Relaxed structures from a DFT study of an adatom of Cr on free-standing monolayer InSe

They can include metastable forms and reference structures, such as a clean host or a free molecule. Learned potentials proposed many of the starting structures, and made any amorphous part.

A slab (CrIn72Se72, charge +1, net moment 5 μB), relaxed in HSE06:
145
Lattice="24.2335 0 0 -12.1167 20.9868 0 0 0 21" pbc="T T F"
Se 20.195 2.376 7.204
Se 4 16.301 7.203
Se 8.079 16.296 7.192
Se 12.156 16.302 7.204
Se 6.035 19.837 7.193
Se 10.122 19.836 7.189
Se 0.009 2.343 7.259
Se 4.044 2.336 7.275
Se 8.079 2.335 7.277
Se 12.113 2.335 7.276
Se 16.147 2.344 7.259
Se -2.015 5.842 7.258
Se 2.024 5.833 7.271
Se 6.061 5.83 7.278
Se 10.096 5.83 7.278
Se 14.133 5.833 7.271
Se 18.172 5.842 7.258
Se -4.038 9.333 7.261
Se 0.001 9.329 7.265
Se 4.041 9.326 7.272
Se 8.078 9.325 7.277
Se 12.116 9.326 7.272
Se 16.156 9.329 7.265
Se -6.055 12.825 7.261
Se -2.021 12.825 7.261
Se 2.013 12.818 7.26
Se 6.054 12.815 7.262
Se 10.102 12.815 7.261
Se 14.144 12.818 7.259
Se -8.066 16.323 7.259
Se -4.038 16.325 7.265
Se -0.01 16.323 7.26
Se -10.084 19.824 7.26
Se -6.055 19.825 7.271
Se -2.022 19.825 7.272
Se 2.007 19.824 7.261
In 20.197 0.024 8.379
In 6.037 17.478 8.375
In 10.12 17.48 8.378
In 0.01 0.007 8.481
In 4.051 0.006 8.525
In 8.078 0.005 8.529
In 12.106 0.006 8.526
In 16.146 0.008 8.482
In -2.018 3.512 8.496
In 2.03 3.507 8.524
In 6.063 3.501 8.533
In 10.094 3.501 8.534
In 14.127 3.507 8.525
In 18.174 3.512 8.496
In -4.038 7.005 8.512
In 0.004 7.001 8.52
In 4.043 6.996 8.529
In 8.078 6.992 8.534
In 12.114 6.996 8.529
In 16.153 7.002 8.52
In -6.057 10.495 8.517
In -2.02 10.495 8.517
In 2.018 10.489 8.522
In 6.058 10.483 8.527
In 10.099 10.483 8.527
In 14.139 10.489 8.521
In -8.071 13.989 8.513
In -4.038 13.992 8.518
In -0.006 13.989 8.514
In 4.029 13.985 8.499
In 8.079 13.982 8.483
In 12.128 13.985 8.498
In -10.085 17.485 8.498
In -6.052 17.491 8.521
In -2.025 17.491 8.521
In 2.009 17.485 8.499
In 20.196 0.068 11.166
In 5.997 17.454 11.162
In 10.158 17.456 11.165
In 4.059 0.007 11.326
In 8.078 0.005 11.329
In 12.097 0.007 11.327
In 0.084 0.051 11.29
In 16.071 0.052 11.291
In -2.015 3.511 11.297
In 2.035 3.514 11.325
In 6.064 3.502 11.334
In 10.093 3.502 11.334
In 14.121 3.514 11.326
In 18.171 3.511 11.297
In -4.038 7.003 11.311
In 0.003 7 11.32
In 4.042 6.995 11.329
In 8.078 6.991 11.335
In 12.114 6.995 11.329
In 16.154 7.001 11.32
In -6.057 10.495 11.317
In -2.02 10.495 11.317
In 2.018 10.49 11.321
In 6.054 10.474 11.328
In 10.102 10.475 11.328
In 14.139 10.49 11.321
In 8.078 13.895 11.292
In -8.073 13.99 11.312
In -4.038 13.992 11.317
In -0.004 13.99 11.313
In 4.031 13.982 11.3
In 12.126 13.982 11.299
In -10.084 17.488 11.299
In -6.053 17.491 11.32
In -2.024 17.491 11.321
In 2.008 17.488 11.3
Se 20.195 2.313 12.536
Se 4.057 16.334 12.539
Se 12.1 16.334 12.538
Se 8.078 16.365 12.451
Se 6.094 19.801 12.451
Se 10.063 19.801 12.455
Se -0.004 2.342 12.574
Se 4.038 2.333 12.585
Se 8.078 2.332 12.59
Se 12.118 2.333 12.586
Se 16.161 2.342 12.575
Se -2.022 5.825 12.566
Se 2.018 5.835 12.584
Se 6.058 5.832 12.59
Se 10.1 5.832 12.59
Se 14.139 5.835 12.584
Se 18.178 5.825 12.566
Se -4.039 9.327 12.572
Se -0.002 9.329 12.577
Se 4.035 9.328 12.586
Se 8.078 9.33 12.587
Se 12.122 9.329 12.585
Se 16.158 9.329 12.576
Se -6.059 12.827 12.573
Se -2.018 12.827 12.573
Se 2.023 12.831 12.568
Se 6.05 12.828 12.576
Se 10.107 12.828 12.576
Se 14.133 12.831 12.568
Se -8.084 16.325 12.567
Se -4.039 16.322 12.577
Se 0.007 16.326 12.567
Se -10.093 19.815 12.573
Se -6.056 19.819 12.585
Se -2.021 19.819 12.585
Se 2.016 19.815 12.575
Cr 8.076 18.654 13.811

A slab (CrIn72Se72, net moment 4 μB), relaxed in HSE06:
145
Lattice="24.2335 0 0 -12.1167 20.9868 0 0 0 21" pbc="T T F"
Se -7.97 16.265 7.429
Se -6.019 12.791 7.549
Se 12.07 16.291 7.499
Se 8.075 2.319 7.631
Se 12.119 2.325 7.621
Se 16.166 2.323 7.63
Se -2.002 5.82 7.613
Se 2.028 5.809 7.645
Se 6.05 5.813 7.617
Se 10.094 5.814 7.609
Se 14.14 5.811 7.599
Se 18.188 5.806 7.61
Se -4.018 9.31 7.58
Se 0.015 9.317 7.611
Se 4.044 9.319 7.615
Se 8.07 9.313 7.59
Se 12.117 9.308 7.574
Se 16.165 9.306 7.573
Se -1.995 12.819 7.588
Se 2.033 12.827 7.608
Se 6.06 12.827 7.607
Se 10.083 12.807 7.6
Se 14.14 12.809 7.566
Se -4.012 16.326 7.591
Se 0.012 16.33 7.609
Se 4.048 16.331 7.618
Se 8.084 16.334 7.637
Se -2.029 19.829 7.633
Se 2.032 19.826 7.634
Se 0.019 2.301 7.722
Se 20.207 2.306 7.654
Se -10.086 19.788 7.691
Se -6.103 19.848 7.71
Se 6.092 19.834 7.661
Se 10.16 19.831 7.75
Se 4.026 2.272 7.762
In 14.199 17.315 8.72
In 12.12 6.984 8.846
In 16.161 6.983 8.844
In -6.044 10.474 8.821
In -2.011 10.489 8.845
In 10.099 10.466 8.837
In 14.142 10.474 8.819
In -8.041 13.984 8.769
In -4.025 13.982 8.826
In 12.119 13.995 8.794
In -6.059 17.455 8.834
In 8.076 0.002 8.911
In 12.117 -0.002 8.881
In 16.167 0 8.896
In -2.022 3.506 8.896
In 6.076 3.497 8.902
In 10.096 3.488 8.875
In 14.139 3.49 8.871
In 18.182 3.488 8.886
In -4.028 6.99 8.851
In 0.008 6.992 8.88
In 4.045 6.992 8.883
In 8.074 6.987 8.856
In 2.028 10.495 8.863
In 6.065 10.491 8.856
In 0.01 13.994 8.856
In 4.046 13.995 8.867
In 8.076 13.988 8.866
In 10.136 17.448 8.886
In -2.01 17.489 8.868
In 2.025 17.489 8.875
In 6.057 17.491 8.889
In 8.104 20.982 8.942
In 2.02 3.51 8.962
In -8.127 20.929 9.045
In -12.04 20.968 9.014
In -10.074 17.462 11.518
In -4.05 7.028 11.649
In 12.123 6.991 11.645
In 16.156 6.99 11.643
In -6.054 10.49 11.619
In -2.021 10.505 11.645
In 10.105 10.477 11.632
In 14.145 10.473 11.617
In -8.043 13.981 11.57
In -4.034 13.988 11.627
In 12.154 13.958 11.601
In -6.069 17.464 11.637
In 8.068 0.004 11.709
In 12.114 0 11.681
In 16.16 0.004 11.696
In 20.198 0.017 11.747
In 6.099 3.548 11.691
In 10.1 3.494 11.676
In 14.136 3.496 11.67
In 18.171 3.498 11.687
In -2.064 3.585 11.685
In -0.002 7.023 11.682
In 4.052 7.02 11.683
In 8.088 7.011 11.656
In 2.025 10.509 11.662
In 6.069 10.502 11.656
In 0.003 13.999 11.655
In 4.043 13.998 11.667
In 8.079 13.99 11.665
In 10.075 17.416 11.686
In -2.023 17.491 11.666
In 2.008 17.49 11.673
In 6.027 17.494 11.684
In 0.108 0.141 11.819
In 2.019 3.561 11.757
In 3.976 0.007 11.875
Se 14.173 12.817 12.847
Se 12.122 2.333 12.931
Se 16.15 2.339 12.941
Se 10.105 5.837 12.908
Se 14.14 5.834 12.909
Se 18.175 5.844 12.911
Se -2.046 5.906 12.941
Se 6.082 5.878 12.942
Se 8.091 9.34 12.909
Se 12.129 9.326 12.89
Se 16.162 9.327 12.882
Se -4.046 9.352 12.901
Se -0.002 9.361 12.916
Se 4.049 9.358 12.92
Se -6.053 12.813 12.867
Se -2.021 12.834 12.898
Se 2.02 12.838 12.916
Se 6.064 12.827 12.918
Se 10.124 12.811 12.867
Se -8.078 16.269 12.854
Se -4.045 16.31 12.894
Se -0.008 16.322 12.922
Se 4.017 16.322 12.936
Se 8.023 16.316 12.934
Se -2.017 19.814 12.937
Se 2.018 19.819 12.934
Se 8.092 2.341 12.955
Se 4.092 2.433 12.963
Se 20.192 2.358 12.969
Se -0.075 2.503 12.992
Se 2.026 5.907 12.969
Se -6.048 19.773 12.955
Se 6.057 19.817 12.966
Se 10.174 19.778 12.958
Se 11.889 16.145 13.128
Cr 12.757 18.481 13.499
Se -10.116 20.53 13.571

A slab (CrIn72Se72, net moment 4 μB), relaxed in HSE06:
145
Lattice="24.2335 0 0 -12.1167 20.9868 0 0 0 21" pbc="T T F"
Se -7.971 16.262 7.441
Se 12.073 16.293 7.527
Se 8.072 2.318 7.645
Se 12.115 2.323 7.638
Se 16.161 2.32 7.646
Se -2.007 5.818 7.629
Se 6.047 5.813 7.632
Se 10.09 5.812 7.626
Se 14.136 5.81 7.616
Se 18.183 5.804 7.627
Se -4.023 9.309 7.598
Se 0.011 9.315 7.627
Se 4.039 9.317 7.631
Se 8.067 9.312 7.608
Se 12.113 9.307 7.594
Se 16.16 9.305 7.592
Se -6.024 12.79 7.568
Se -1.999 12.817 7.605
Se 2.029 12.825 7.625
Se 6.057 12.825 7.626
Se 10.083 12.809 7.628
Se 14.132 12.809 7.593
Se -4.013 16.323 7.605
Se 0.009 16.328 7.625
Se 4.044 16.328 7.635
Se -2.031 19.827 7.648
Se 0.013 2.3 7.733
Se 20.202 2.302 7.672
Se 2.023 5.808 7.659
Se 8.082 16.332 7.661
Se -10.09 19.793 7.694
Se -6.103 19.844 7.718
Se 2.029 19.824 7.651
Se 6.088 19.831 7.679
Se 4.023 2.276 7.769
Se 10.152 19.824 7.766
In 14.208 17.327 8.735
In 14.137 10.472 8.842
In 18.185 10.472 8.84
In -8.045 13.985 8.788
In -4.029 13.98 8.843
In 12.117 14 8.826
In -6.062 17.452 8.846
In 8.073 0 8.924
In 16.163 -0.002 8.913
In 6.072 3.496 8.916
In 10.092 3.486 8.891
In 14.135 3.489 8.887
In 18.178 3.485 8.903
In 22.207 3.504 8.912
In -4.033 6.988 8.868
In 0.004 6.989 8.895
In 4.041 6.99 8.897
In 8.07 6.985 8.873
In 12.116 6.983 8.864
In 16.157 6.981 8.862
In -2.016 10.487 8.862
In 2.023 10.492 8.88
In 6.061 10.488 8.874
In 10.095 10.464 8.857
In 0.006 13.992 8.872
In 4.042 13.992 8.885
In 8.071 13.985 8.889
In 10.135 17.444 8.911
In -2.013 17.487 8.883
In 2.021 17.487 8.891
In 6.053 17.489 8.906
In -0.003 20.983 8.897
In 2.016 3.507 8.973
In -8.127 20.931 9.045
In -12.046 20.966 9.021
In 8.1 20.979 8.96
In -10.081 17.459 11.539
In 14.138 10.473 11.639
In 18.173 10.489 11.638
In -8.051 13.983 11.589
In -4.04 13.985 11.643
In 12.141 13.962 11.636
In -6.072 17.459 11.649
In 8.065 0.002 11.722
In 16.155 0.002 11.714
In 6.091 3.541 11.706
In 10.096 3.491 11.691
In 14.131 3.494 11.686
In 18.167 3.496 11.704
In -2.068 3.58 11.701
In -4.055 7.025 11.666
In -0.007 7.019 11.697
In 4.046 7.015 11.698
In 8.082 7.006 11.672
In 12.118 6.989 11.664
In 16.151 6.989 11.661
In -2.026 10.502 11.662
In 2.019 10.505 11.678
In 6.063 10.498 11.674
In 10.097 10.47 11.652
In -0.003 13.996 11.672
In 4.037 13.995 11.685
In 8.07 13.984 11.687
In 10.067 17.405 11.711
In -2.027 17.488 11.681
In 2.002 17.487 11.69
In 6.016 17.491 11.7
In -0.007 20.984 11.697
In 20.193 0.013 11.765
In 0.098 0.135 11.825
In 2.014 3.554 11.769
In 3.978 0.002 11.874
Se 12.117 2.331 12.947
Se 10.1 5.834 12.925
Se 14.135 5.831 12.926
Se 18.171 5.842 12.928
Se -4.051 9.35 12.918
Se 8.083 9.334 12.928
Se 12.123 9.323 12.911
Se 16.157 9.326 12.902
Se -0.008 9.357 12.932
Se 4.042 9.352 12.937
Se -6.059 12.814 12.884
Se -2.026 12.831 12.914
Se 2.014 12.834 12.933
Se 6.054 12.821 12.939
Se 10.113 12.801 12.89
Se 14.168 12.817 12.87
Se -8.08 16.272 12.873
Se -4.049 16.309 12.909
Se -0.014 16.32 12.939
Se 8.086 2.338 12.969
Se 16.146 2.337 12.958
Se 4.084 2.421 12.976
Se 20.188 2.355 12.986
Se -0.078 2.494 13.005
Se -2.051 5.901 12.957
Se 2.02 5.899 12.982
Se 6.075 5.871 12.957
Se 4.008 16.319 12.954
Se 8.009 16.312 12.954
Se -6.053 19.77 12.964
Se -2.022 19.812 12.952
Se 2.014 19.816 12.95
Se 6.052 19.814 12.984
Se 10.169 19.774 12.974
Se 11.85 16.126 13.18
Cr 12.731 18.458 13.513
Se -10.122 20.5 13.559

A slab (CrIn72Se72, charge -1, net moment 5 μB), relaxed in HSE06:
145
Lattice="24.2335 0 0 -12.1167 20.9868 0 0 0 21" pbc="T T F"
Se -7.978 16.266 7.436
Se 12.071 16.293 7.507
Se 8.07 2.317 7.632
Se 12.114 2.324 7.621
Se 16.162 2.322 7.628
Se -2.005 5.82 7.611
Se 2.024 5.808 7.645
Se 6.046 5.812 7.616
Se 10.09 5.812 7.608
Se 14.137 5.81 7.598
Se 18.185 5.805 7.608
Se -4.022 9.31 7.579
Se 0.011 9.316 7.61
Se 4.039 9.317 7.614
Se 8.066 9.311 7.588
Se 12.114 9.306 7.574
Se 16.162 9.305 7.572
Se -6.023 12.791 7.552
Se -2 12.82 7.589
Se 2.027 12.827 7.607
Se 6.056 12.825 7.605
Se 10.077 12.804 7.597
Se 14.14 12.807 7.568
Se -4.017 16.326 7.594
Se 0.006 16.33 7.609
Se 4.043 16.33 7.616
Se 8.081 16.334 7.636
Se -2.034 19.828 7.634
Se 2.028 19.826 7.633
Se 0.016 2.298 7.722
Se 20.205 2.307 7.653
Se -10.091 19.78 7.697
Se -6.106 19.844 7.712
Se 6.088 19.832 7.66
Se 10.158 19.829 7.746
Se 4.022 2.274 7.761
In 14.196 17.313 8.739
In -4.031 6.989 8.849
In 12.116 6.983 8.845
In 16.158 6.981 8.843
In -6.048 10.473 8.822
In -2.015 10.489 8.845
In 10.094 10.465 8.835
In 14.139 10.472 8.82
In -8.045 13.983 8.772
In -4.03 13.982 8.829
In 12.114 13.992 8.795
In -6.065 17.453 8.838
In 8.071 0 8.914
In 16.163 -0.001 8.895
In -2.025 3.505 8.894
In 6.071 3.496 8.903
In 10.092 3.487 8.875
In 14.135 3.489 8.869
In 18.179 3.487 8.885
In 0.005 6.991 8.879
In 4.042 6.991 8.882
In 8.07 6.985 8.855
In 2.024 10.494 8.862
In 6.062 10.489 8.854
In 0.006 13.993 8.855
In 4.042 13.993 8.865
In 8.073 13.986 8.864
In 10.132 17.447 8.886
In -2.014 17.488 8.869
In 2.021 17.488 8.873
In 6.054 17.489 8.884
In -0.004 20.984 8.882
In 8.103 20.981 8.938
In 2.017 3.508 8.963
In -8.131 20.929 9.043
In -12.045 20.965 9.013
In -10.076 17.46 11.543
In -4.055 7.027 11.649
In 12.119 6.99 11.646
In 16.154 6.989 11.645
In -2.025 10.505 11.647
In 10.1 10.474 11.633
In 14.143 10.472 11.621
In 18.174 10.489 11.621
In -8.05 13.98 11.575
In -4.039 13.987 11.632
In 12.153 13.961 11.607
In -6.075 17.462 11.644
In 8.064 0.001 11.714
In 16.156 0.002 11.698
In 20.198 0.015 11.748
In 6.093 3.545 11.695
In 10.096 3.492 11.678
In 14.133 3.495 11.671
In 18.169 3.498 11.688
In -2.068 3.586 11.685
In -0.006 7.023 11.683
In 4.049 7.019 11.685
In 8.084 7.009 11.657
In 2.021 10.508 11.662
In 6.065 10.5 11.657
In -0.001 13.998 11.657
In 4.039 13.997 11.668
In 8.076 13.985 11.665
In 10.067 17.411 11.689
In -2.028 17.49 11.669
In 2.004 17.49 11.674
In 6.02 17.493 11.681
In -0.006 20.984 11.684
In 0.098 0.147 11.82
In 2.018 3.559 11.761
In 3.973 0.003 11.876
Se 12.119 2.332 12.933
Se 16.148 2.338 12.942
Se 10.102 5.836 12.91
Se 14.136 5.832 12.91
Se 18.173 5.843 12.913
Se -2.051 5.906 12.943
Se 6.078 5.877 12.945
Se 8.086 9.338 12.911
Se 12.125 9.324 12.891
Se 16.16 9.324 12.887
Se -4.05 9.352 12.902
Se -0.006 9.361 12.918
Se 4.045 9.357 12.922
Se -6.058 12.811 12.871
Se -2.024 12.833 12.901
Se 2.016 12.836 12.917
Se 6.059 12.825 12.919
Se 10.121 12.807 12.867
Se 14.171 12.812 12.854
Se -8.078 16.263 12.869
Se -4.049 16.31 12.899
Se -0.012 16.322 12.925
Se 4.012 16.321 12.936
Se 8.014 16.312 12.935
Se -2.02 19.812 12.942
Se 2.016 19.817 12.937
Se 8.087 2.339 12.957
Se 4.088 2.429 12.969
Se 20.19 2.357 12.97
Se -0.079 2.506 12.996
Se 2.022 5.906 12.97
Se -6.052 19.771 12.96
Se 6.056 19.815 12.966
Se 10.173 19.772 12.969
Se 11.874 16.142 13.142
Cr 12.71 18.49 13.489
Se -10.127 20.516 13.564

A slab (CrIn72Se72, charge -1, net moment 5 μB), relaxed in HSE06:
145
Lattice="24.2335 0 0 -12.1167 20.9868 0 0 0 21" pbc="T T F"
Se -7.943 16.26 7.301
Se 12.003 16.274 7.352
Se 8.057 2.313 7.548
Se 12.101 2.327 7.529
Se 16.149 2.328 7.531
Se 20.193 2.309 7.55
Se -2.007 5.816 7.516
Se 6.044 5.817 7.53
Se 10.081 5.816 7.523
Se 14.125 5.818 7.505
Se 18.175 5.814 7.512
Se -4.021 9.309 7.484
Se 0.011 9.314 7.522
Se 4.039 9.32 7.526
Se 8.066 9.317 7.507
Se 12.106 9.317 7.488
Se 16.153 9.315 7.48
Se -6.017 12.788 7.463
Se -1.997 12.819 7.501
Se 2.029 12.827 7.521
Se 6.056 12.829 7.518
Se 10.081 12.814 7.529
Se 14.126 12.828 7.49
Se -4.023 16.33 7.524
Se 0.005 16.329 7.52
Se 4.039 16.332 7.527
Se 2.015 19.828 7.54
Se 4.012 2.304 7.625
Se 2.016 5.809 7.552
Se 8.074 16.343 7.56
Se -10.11 19.783 7.612
Se -6.132 19.838 7.648
Se -2.049 19.829 7.553
Se 6.078 19.837 7.559
Se 0.011 2.27 7.681
Se 10.162 19.842 7.707
In 14.157 17.245 8.633
In 16.149 6.992 8.747
In -6.048 10.475 8.728
In 14.132 10.494 8.73
In -8.041 14.014 8.672
In -4.03 13.986 8.742
In 12.11 14.036 8.728
In 12.097 -0.002 8.79
In 16.156 0.002 8.794
In 6.042 3.489 8.814
In 10.072 3.485 8.786
In 14.122 3.494 8.773
In 18.174 3.489 8.784
In 22.201 3.497 8.804
In -4.031 6.987 8.752
In 0.003 6.984 8.79
In 4.034 6.987 8.792
In 8.059 6.989 8.773
In 12.106 6.993 8.756
In -2.016 10.487 8.754
In 2.024 10.492 8.774
In 6.059 10.494 8.77
In 10.09 10.477 8.759
In 0.006 13.995 8.768
In 4.044 13.997 8.778
In 8.072 13.996 8.784
In 10.142 17.444 8.82
In -6.099 17.452 8.781
In -2.02 17.487 8.785
In 2.017 17.49 8.782
In 6.05 17.499 8.799
In -4.077 20.98 8.834
In 20.204 0.002 8.856
In 2.026 3.503 8.879
In -12.011 20.932 9.002
In -8.167 20.96 8.983
In -9.523 17.89 11.299
In -4.055 7.026 11.549
In 16.142 7.002 11.545
In -6.054 10.487 11.524
In 14.133 10.498 11.526
In -8.038 14 11.475
In -4.026 13.975 11.542
In 12.178 14.071 11.538
In 12.096 0 11.589
In 16.146 0.007 11.594
In 6.034 3.496 11.607
In 10.074 3.492 11.585
In 14.118 3.501 11.571
In 18.159 3.503 11.583
In 22.153 3.586 11.587
In 0 7.003 11.591
In 4.042 7.006 11.593
In 8.067 7.005 11.571
In 12.107 7.002 11.554
In -2.019 10.494 11.553
In 2.025 10.501 11.571
In 6.066 10.504 11.569
In 10.102 10.503 11.552
In 0.006 13.995 11.567
In 4.047 13.999 11.578
In 8.083 14.004 11.581
In -6.036 17.444 11.598
In 10.114 17.439 11.628
In -2.007 17.488 11.581
In 2.013 17.491 11.58
In 6.028 17.503 11.592
In -4.083 20.984 11.632
In 20.184 0.021 11.653
In 2.042 3.518 11.676
In 0.098 0.107 11.83
In -8.291 20.727 11.823
Se 14.173 12.835 12.749
Se 12.107 2.338 12.834
Se 16.134 2.345 12.836
Se 10.095 5.839 12.817
Se 14.127 5.84 12.81
Se -2.059 5.909 12.848
Se 6.066 5.854 12.843
Se 18.161 5.851 12.806
Se -4.047 9.345 12.807
Se -0.001 9.349 12.821
Se 8.087 9.342 12.819
Se 12.124 9.335 12.801
Se 16.151 9.335 12.784
Se 4.047 9.35 12.829
Se -6.045 12.797 12.771
Se -2.008 12.817 12.81
Se 2.025 12.832 12.824
Se 6.063 12.829 12.831
Se 10.136 12.838 12.769
Se -8.007 16.217 12.83
Se -3.99 16.283 12.827
Se 0.009 16.317 12.837
Se 4.018 16.324 12.844
Se 8.019 16.329 12.837
Se -2.024 19.814 12.847
Se 2.007 19.822 12.836
Se 4.068 2.338 12.857
Se 8.073 2.342 12.864
Se 20.167 2.37 12.873
Se -0.097 2.526 12.897
Se 2.022 5.889 12.875
Se -6.04 19.754 12.904
Se 6.03 19.827 12.871
Se 10.099 19.801 12.88
Se 11.89 16.19 13.088
Cr 13.04 18.367 13.424
Se -10.214 20.627 13.699

A slab (CrIn72Se72, charge +2, net moment 4 μB), relaxed in rev-vdW-DF2:
145
Lattice="24.2958 0 0 -12.1479 21.0408 0 0 0 21" pbc="T T F"
Se 3.983 16.332 7.342
Se 8.106 16.351 7.324
Se 6.053 19.901 7.325
Se 10.161 19.903 7.322
Se 0.02 2.371 7.426
Se 16.182 2.369 7.442
Se 20.249 2.395 7.385
Se -2.02 5.861 7.44
Se 18.217 5.86 7.444
Se -0.002 9.35 7.446
Se -4.052 9.352 7.445
Se 2.006 12.843 7.429
Se 6.056 12.837 7.438
Se 10.143 12.837 7.447
Se 14.187 12.845 7.441
Se -6.071 12.852 7.444
Se -2.034 12.851 7.439
Se 12.208 16.338 7.368
Se -8.077 16.358 7.437
Se -4.051 16.363 7.445
Se -0.025 16.357 7.43
Se -10.083 19.872 7.422
Se 1.991 19.871 7.43
Se 4.064 2.347 7.455
Se 8.102 2.344 7.464
Se 12.14 2.347 7.462
Se 6.08 5.848 7.465
Se 10.124 5.848 7.47
Se 2.033 5.854 7.453
Se 14.167 5.851 7.464
Se 4.05 9.348 7.452
Se 8.101 9.345 7.463
Se 12.149 9.348 7.463
Se 16.196 9.35 7.455
Se -6.062 19.875 7.451
Se -2.031 19.875 7.45
In 20.259 0.026 8.539
In 6.03 17.522 8.496
In 10.164 17.538 8.519
In 0.035 0.018 8.635
In 16.179 0.008 8.631
In 8.098 14.028 8.618
In 4.081 0.014 8.741
In 12.118 0.014 8.745
In -2.012 3.532 8.712
In 2.052 3.526 8.743
In 18.219 3.533 8.718
In -4.049 7.024 8.737
In 0.007 7.021 8.742
In -6.072 10.52 8.742
In -2.028 10.518 8.738
In 2.018 10.51 8.738
In 6.071 10.491 8.747
In 14.178 10.513 8.75
In -8.084 14.021 8.735
In -4.051 14.024 8.737
In -0.018 14.018 8.726
In 4.017 14.017 8.697
In 12.178 14.019 8.713
In -10.09 17.532 8.705
In -6.061 17.537 8.741
In -2.038 17.536 8.738
In 1.994 17.52 8.696
In 8.101 0.008 8.752
In 6.086 3.515 8.759
In 10.115 3.514 8.764
In 14.147 3.525 8.755
In 4.057 7.014 8.753
In 8.1 7.006 8.764
In 12.144 7.013 8.763
In 16.193 7.021 8.751
In 10.127 10.492 8.755
In 20.254 0.097 11.342
In 5.941 17.466 11.287
In 10.235 17.487 11.316
In 8.089 13.818 11.443
In 0.191 0.096 11.451
In 16.005 0.087 11.452
In -2.008 3.526 11.52
In 18.215 3.525 11.526
In -4.049 7.017 11.546
In 0.003 7.018 11.55
In -2.029 10.517 11.546
In 2.016 10.512 11.546
In -8.089 14.022 11.543
In -4.052 14.023 11.546
In -0.016 14.018 11.534
In 4.017 14.009 11.506
In 12.171 14.016 11.521
In -10.088 17.535 11.515
In -6.064 17.534 11.549
In -2.039 17.532 11.546
In 1.985 17.523 11.506
In 4.097 0.015 11.551
In 8.1 0.007 11.561
In 12.101 0.013 11.556
In 2.058 3.534 11.554
In 6.086 3.515 11.568
In 10.115 3.514 11.573
In 14.143 3.529 11.566
In 4.055 7.013 11.563
In 8.1 7.006 11.573
In 12.144 7.013 11.573
In 16.197 7.018 11.559
In -6.072 10.519 11.551
In 6.064 10.48 11.558
In 10.129 10.485 11.566
In 14.179 10.517 11.558
Se 8.082 16.493 12.664
Se 6.112 19.813 12.682
Se 10.131 19.86 12.702
Se 0.003 2.338 12.83
Se 16.207 2.323 12.834
Se 20.252 2.303 12.789
Se -2.025 5.832 12.836
Se 18.226 5.831 12.841
Se -4.049 9.345 12.843
Se -0.004 9.351 12.844
Se -6.076 12.857 12.843
Se -2.026 12.856 12.839
Se 2.024 12.864 12.828
Se 6.06 12.874 12.822
Se 10.122 12.883 12.829
Se 14.167 12.869 12.839
Se -8.104 16.366 12.833
Se -4.05 16.359 12.844
Se 0.001 16.361 12.827
Se 4.06 16.377 12.779
Se 12.128 16.389 12.786
Se -10.104 19.866 12.83
Se 2.011 19.854 12.827
Se 4.054 2.339 12.854
Se 8.1 2.337 12.864
Se 12.146 2.335 12.863
Se 6.073 5.849 12.864
Se 10.125 5.848 12.87
Se 14.178 5.848 12.865
Se 2.023 5.852 12.855
Se 4.04 9.356 12.857
Se 8.096 9.357 12.865
Se 12.154 9.358 12.866
Se 16.2 9.352 12.851
Se -6.065 19.866 12.855
Se -2.031 19.863 12.857
Cr 8.121 18.745 13.678
